Calculated properties

According to r2SCAN+rVV10, Li adatom on free-standing 1H-WS₂ monolayer with a WS_3 vacancy cut from the upper face, one W removed with three of its S neighbours (at the highest point of the minimum-energy path through the sheet) has a ΔE_def(sheet) of 0.69 eV.

According to optB88-vdW//r2SCAN+rVV10, the reaction Hacac → C5H7O2* + H* (by C-H scission, with further changes of bonds; Hacac = acetylacetone (enol)) on bare platinum(111) (slab cell with a surface area of 1.07 nm²) (remark: r2SCAN+rVV10 missed its lab check on barriers; its electronic state is in doubt) has a transition-state energy relative to the adsorbed state of 0.84 eV and an apparent activation energy relative to the separated reactants of -0.28 eV.

At the PBE0-D3(BJ)//ωB97X-D3(BJ) level, the gas-phase dissociative electron attachment e⁻ + ZrCpCl → ZrCp + Cl⁻ (remark: not checked against measurements; a ground state's spin is unsure) shows a thermodynamic threshold energy at 0 K of 1.95 eV.

At the HSE06-D3(BJ)//r2SCAN+rVV10 level, the reaction In* + 3 Hdmae(g) → In vacancy holding 3 H + In(dmae)3(g) (dmae = 2-dimethylaminoethoxide) at a top In atom (originally bonded to 5 O) on bare bixbyite In2O3(111) (1.78 nm² cell) (remark: r2SCAN+rVV10 missed its lab check on which materials etch; the last uptake includes an O atom's return to its site) shows a net reaction energy per atom removed of -0.12 eV.

At the HSE06 on r2SCAN geometries level, an O atom (bonded to 3 Ga; 3.16 Å from the defect) at an O vacancy holding two H (charge +2; as one H on metal and a hydroxyl; the missing O was bonded to 2 In and 1 Zn; nearest metals In at 2.1 Å, Zn at 2.1 Å, In at 2.2 Å, Ga at 2.9 Å and Zn at 3.4 Å) in amorphous InGaZnO₄ cooled from the melt at 3 K/ps (remark: such values missed their lab check; a learned potential made the glass) shows a ¹⁷O NMR quadrupolar coupling parameter C_Q of 6.33 MHz.

At the scalar-relativistic PBE0 level, a pair of neutral Ti and Ta atoms in vacuum (CM-frame energies, classical scattering off the repulsive wall of the lowest electronic state found) (remark: not checked against measurements) shows a transport cross section at 100 eV of 3.96 Å², a transport cross section at 300 eV of 2.58 Å², a transport cross section at 1000 eV of 1.47 Å² and a transport cross section at 3000 eV of 0.786 Å².

At the HSE06 level, polar orthorhombic HfO₂ containing Zr on 50% of the cation sites in a planar arrangement, adjacent cation planes normal to the b axis being filled in turn (σ = 0, Hf₁₆Zr₁₆O₆₄ supercell) shows a calculated bandgap energy (counting any defect levels) of 5.81 eV.

According to RPBE//rev-vdW-DF2, RuO(Me-amd) adsorbed on Ru(10-15) (Me-amd: N,N'-dimethylacetamidinate) (remark: the same calculation in rev-vdW-DF2 missed its lab check) has a formation energy relative to Ru(s), CH₄(g), NH₃(g), H₂O(g) and H₂(g) of 4.76 eV.